The reaction Si-O + H2 → Si-H + H-O of one molecule with one Si-O bond in SiO$_2$ with an amorphous structure (reactant geometry with the molecule by one typical bond, r(Si–O) = 1.63 Å, θ(Si–O–Si) = 142°, CN(attacked Si) = 4 O, CN(leaving O) = 2 Si) was studied in r2SCAN+rVV10 (remark: a learned potential made the glass), where its distance between the attacked Si and the leaving O equals 1.62 Å, its distance of the molecule's attacking hydrogen atom from the attacked silicon atom equals 3.62 Å, its d(H_attacking–H_transferred) equals 0.75 Å and its O(leaving)–H(transferred) distance equals 2.77 Å.